Computed values

The (21-31) surface plane of CaCu5-type LaNi5 was studied in r2SCAN, where its workfunction equals 3.7 eV. In experiments on LaNi5 (phase not stated), the work function is 3.47 eV (1200 to 1450 K, thermionic, at maximum emission current, thermionic emission).

Within r2SCAN, the (0001) surface plane of Ti2Sn intermetallic (P6_3/mmc) is found to have a workfunction of 3.5 eV.

The (111) surface of InSn3Te4 (P4/mmm) was studied in r2SCAN, where its workfunction equals 4.3 eV.

The (010) surface of HoCoAl2 (Cmcm) (no spin) was studied in r2SCAN, where its workfunction equals 2.8 eV.

The (332) surface plane of Ta4NiGa intermetallic (P4/nbm) (spin-restricted) was studied in r2SCAN, where its workfunction equals 4.3 eV.

The (10-11) surface plane of NiAs-type ScTe was studied in r2SCAN, where its workfunction equals 2.6 eV.

Within r2SCAN, the (100) surface plane of MgZr3Zn4 intermetallic (I4/mmm) is found to have a workfunction of 4.2 eV.

The (201) surface plane of tantalum cobalt boride Ta2CoB2 (P4/mbm) was studied in r2SCAN, where its workfunction equals 4.6 eV.

Within r2SCAN, the (001) surface plane of Sc2Mn3Al intermetallic (C2) is found to have a workfunction of 3.5 eV.

Within r2SCAN+rVV10, the (101) surface plane of CoGa2 intermetallic (P4/mmm) (spin-restricted) is found to have a workfunction of 4.5 eV.

The (201) surface plane of MnNi2 intermetallic (Cmmm) was studied in r2SCAN, where its workfunction equals 4.0 eV.

The (110) surface of Ni2RhP (I-42m) (no spin) was studied in r2SCAN, where its workfunction equals 5.0 eV.

The (101) surface plane of Fe4Ni intermetallic (I4/m) was studied in r2SCAN, where its workfunction equals 3.9 eV.

Within r2SCAN, the (061) surface of Fe2AlB2 (Cmmm) is found to have a workfunction of 4.6 eV.

The (20-1) surface plane of hafnium tantalum nitride HfTa3N6 (P2_1/m) was studied in r2SCAN, where its workfunction equals 4.0 eV.

Within r2SCAN, the (11-20) surface of Y4Mg3Tl (R-3m) is found to have a workfunction of 3.7 eV.